According to r²SCAN, a potassium-for-silicon substitution in beta-Si3N4 [P63/m, no. 176] (remark: this charge state isn't settled) has a Q_Bader(K), q = +2 of 0.77 e, a Q_Bader(K), q = +1 of 0.76 e and a Q_Bader(K), q = -3 of 0.74 e. At the r²SCAN level, a potassium interstitial defect in Si (remark: may be far off, from a poor partition) shows a Q_Bader(K), q = +1 of 0.50 e.